According to PBEsol, Ag2CuSn (space group Pm) (remark: without LO-TO splitting) has a highest zone-center phonon of 179 cm-1.
At the MACE-MPA-0 (machine-learned potential) level, In2Ga2AlP5 (space group R3m) (remark: without LO-TO splitting) shows a highest zone-center phonon of 423 cm-1.
According to MACE-MPA-0+D3(BJ) (machine-learned potential), W4S3O5 (space group Cm) (remark: without LO-TO splitting) has a highest zone-center phonon of 573 cm-1.
At the Stillinger-Weber (force field) level, CdHgSSe (space group P3m1) (remark: without LO-TO splitting) shows a highest zone-center phonon of 344 cm-1.
At the PBE level, PtInGa (space group F-43m) (remark: without LO-TO splitting) shows a highest zone-center phonon of 151 cm-1.
According to EAM (force field), Ti2CuAl (space group Pmmm) (remark: doubtful: it relaxed to a cell whose proportions differ from the given one's by over 8%; without LO-TO splitting) has a highest zone-center phonon of 297 cm-1.
At the PET-OMat-S (machine-learned potential) level, Sc3InAlN5 (space group I4mm) (remark: without LO-TO splitting) shows a highest zone-center phonon of 757 cm-1.
At the PET-MAD-S 1.6 (machine-learned potential) level, HgZnS2 (space group P3m1) (remark: without LO-TO splitting) shows a highest zone-center phonon of 323 cm-1.
According to PET-OMat-S (machine-learned potential), IrNiGe2 (space group Pmn21) (remark: without LO-TO splitting) has a highest zone-center phonon of 273 cm-1.
According to PET-OMat-S (machine-learned potential), TiAuCu2 (space group P4/mmm) (remark: without LO-TO splitting) has a highest zone-center phonon of 226 cm-1.
At the SevenNet-l3i5 (machine-learned potential) level, LaTiGe2 (space group Cmcm) (remark: without LO-TO splitting) shows a highest zone-center phonon of 225 cm-1.
At the PBEsol level, MoGeSi (space group I4mm) (remark: without LO-TO splitting) shows a highest zone-center phonon of 365 cm-1.
At the PBE level, RhCo (space group P-6m2) (remark: without LO-TO splitting) shows a highest zone-center phonon of 258 cm-1.
At the PET-OMat-S+D3(BJ) (machine-learned potential) level, ZrSnS4 (space group P2/m) (remark: without LO-TO splitting) shows a highest zone-center phonon of 332 cm-1.
At the MACE-MPA-0 (machine-learned potential) level, HfTaNbC3 (space group P3m1) (remark: without LO-TO splitting) shows a highest zone-center phonon of 637 cm-1.
At the PBEsol level, InAlO3 (space group C2/m) (remark: without LO-TO splitting) shows a highest zone-center phonon of 780 cm-1.
According to MACE-MPA-0 (machine-learned potential), WMo3C4 (space group Imm2) (remark: without LO-TO splitting) has a highest zone-center phonon of 621 cm-1.
According to PBE, Ti2N2O (space group Cc) (remark: without LO-TO splitting) has a highest zone-center phonon of 805 cm-1.
At the rVV10 level, AgBP2S6 (space group C2) (remark: without LO-TO splitting) shows a highest zone-center phonon of 625 cm-1.
According to PBE+D3(BJ), InGa3Se4 (space group P21/m) (remark: without LO-TO splitting) has a highest zone-center phonon of 290 cm-1.
According to PBE, InGa2Sb3 (space group Imm2) (remark: without LO-TO splitting) has a highest zone-center phonon of 203 cm-1.
At the PET-OMAD-S+D3(BJ) (machine-learned potential) level, MoSeTe (space group Pmma) (remark: without LO-TO splitting) shows a highest zone-center phonon of 326 cm-1.
At the PET-OMAD-S+D3(BJ) (machine-learned potential) level, Mg4CdS5 (space group I-4m2) (remark: without LO-TO splitting) shows a highest zone-center phonon of 411 cm-1.
According to PET-OMat-S (machine-learned potential), PtNiGeSi (space group P21/m) (remark: without LO-TO splitting) has a highest zone-center phonon of 347 cm-1.
At the LDA level, GeSb2Se4 (space group R3m) (remark: without LO-TO splitting) shows a highest zone-center phonon of 214 cm-1.
At the PET-MAD-S 1.6+D3(BJ) (machine-learned potential) level, Ga2Te2ClI (space group P2/m) (remark: without LO-TO splitting) shows a highest zone-center phonon of 368 cm-1.
At the PET-OMat-S (machine-learned potential) level, TaMnGe4 (space group C2/m) (remark: without LO-TO splitting) shows a highest zone-center phonon of 243 cm-1.
According to PBEsol, Al4N3F3 (space group C2) (remark: without LO-TO splitting) has a highest zone-center phonon of 827 cm-1.
At the SevenNet-0 (machine-learned potential) level, Pb3S2Se (space group P-3m1) (remark: without LO-TO splitting) shows a highest zone-center phonon of 221 cm-1.
At the PBEsol level, Mg4Se3Te (space group Cm) (remark: without LO-TO splitting) shows a highest zone-center phonon of 301 cm-1.
According to EAM (force field), Co2AlPb2 (space group P-3m1) (remark: without LO-TO splitting) has a highest zone-center phonon of 308 cm-1.
At the SevenNet-l3i5 (machine-learned potential) level, IrCo2Pt (space group I-4m2) (remark: without LO-TO splitting) shows a highest zone-center phonon of 215 cm-1.